Computed values

Ti3Sn2N5(100) slab (space group C2/m, no. 12), film thickness 20.0 Å by r²SCAN -> vacuum work function 3.8 eV
Ca2Ag, slab cut parallel to the (10-10) plane, thickness of about 7 Å, with substitution of the outermost Ca by Mg by GGA-PBEsol -> vacuum work function 3.2 eV
Hf5MoRu4(110) slab (space group P4/mmm, no. 123), film thickness 9.1 Å by HSE -> vacuum work function 4.4 eV
NbMo2Se6 (space group Cm, no. 8), atomically thin sheet, layer count 1 by HSE06+D3(BJ) -> vacuum work function 5.6 eV
K2AgVCl6(10-10) slab (space group P-3m1, no. 164), film thickness 11.9 Å by GGA-PBEsol -> vacuum work function 4.5 eV
Pd3Au2Al(010) slab (space group Cmmm, no. 65), film thickness 18.6 Å by OFR2 -> vacuum work function 4.9 eV
Rh2InSn(100) slab (space group I4/mmm, no. 139), film thickness 8.7 Å by r²SCAN -> vacuum work function 4.6 eV
SrSc4Zn5(110) slab (space group P4/mmm, no. 123), film thickness 9.6 Å by vdW-DF3-opt1 -> vacuum work function 3.6 eV
MnS2 (space group R-3m), sheet, 1 layer by LDA -> vacuum work function 6.0 eV
TiCoGe(10-10) slab (space group P63mc, no. 186), film thickness 13.7 Å by GGA-PBEsol -> vacuum work function 4.8 eV
MgZr2Rh(110) slab (space group P4mm, no. 99), film thickness 6.8 Å by GGA-PBEsol -> vacuum work function 3.9 eV
Ir3B2(010) slab (space group Fdd2, no. 43), film thickness 9.0 Å by r²SCAN -> vacuum work function 5.2 eV
Y2Cu6Al(10-10) slab (space group P-3m1, no. 164), film thickness 13.9 Å by r²SCAN -> vacuum work function 3.1 eV
W8Cr(110) slab (space group I4/mmm, no. 139), film thickness 13.2 Å by r²SCAN+rVV10 -> vacuum work function 5.0 eV
PtAu4Ag(010) slab (space group Cmc21, no. 36), film thickness 14.8 Å by r²SCAN+SOC -> vacuum work function 5.1 eV
MgTi2Ga2(100) slab (space group P4/mbm, no. 127), film thickness 10.4 Å by GGA-PBEsol -> vacuum work function 3.8 eV
AuGeTe4, slab cut parallel to the (100) plane, thickness ≈ 10 Å, indices referred to the ordered cell, S substituted for the outermost Te by rMS-RPBEl -> vacuum work function 5.6 eV
TaCuZn2(110) slab (space group P4/mmm, no. 123), film thickness 5.9 Å by r²SCAN -> vacuum work function 4.3 eV
Sc2PdCu(110) slab (space group P4/mmm, no. 123), film thickness 9.2 Å by MS-B86bl -> vacuum work function 3.4 eV
Cu2MoBr6 (space group R-3), sheet, 1 layer by TM -> vacuum work function 5.7 eV
ScZr2In3 (space group Cmmm), (100) surface, 8.8 Å film by r²SCAN -> vacuum work function 3.9 eV
Rh8Co (space group I4/mmm), (001) surface, 3.7 Å film by GGA-PBEsol (remark: not the ground state) -> vacuum work function 5.2 eV
HfZrCu6(11-20) slab (space group R-3, no. 148), film thickness 11.1 Å by HSE -> vacuum work function 4.6 eV
CaZn2GaAl(100) slab (space group I-4m2, no. 119), film thickness 4.1 Å by LDA -> vacuum work function 3.4 eV